Calculated properties

Au2GaGe2 [Cmc21] / PBEsol / formation enthalpy -0.03 eV atom⁻¹
V4Rh4As3P [No. 6] / PET-OMat-S (machine-learned potential) / polycrystalline shear modulus in the Voigt-Reuss-Hill approximation 75.01 GPa / E_VRH 196.0 GPa / Poisson's ratio (Voigt–Reuss–Hill average) 0.306 / vL (polycrystal) 5.636 km/s / aggregate shear-wave velocity VS 2.978 km/s / Debye temperature from elastic constants 408.8 K
TaAg [No. 67] / MACE-MPA-0 (machine-learned potential) / average volume per atom 18.1 Å³/atom
L10 MnGa [P4/mmm], +3% uniaxial strain along [110], other dimensions held / PBEsol (remark: not the ground state; doubtful) / strain-induced change in total energy -1.584 meV per atom
FeSbO4 [No. 109] / HSE06 / average volume per atom 11.0 Å³/atom
orthorhombic InS / LDA / electron effective mass 0.23 m₀ [measured: electron mass = 0.4 m_e (orthorhombic)]
Ge3Cl2Br4 [No. 164] / rev-vdW-DF2 (remark: doubtful) / hole effective mass (harmonic mean over directions) 3.807 m₀
Y2CoIr2Pd [No. 12] / PBEsol+DMFT (remark: not the ground state) / maximum long-time d-shell magnetic moment in the paramagnetic phase 0.962 Bohr magnetons / maximum instantaneous local moment of a d shell 1.663 Bohr magnetons / m*/m_band 1.958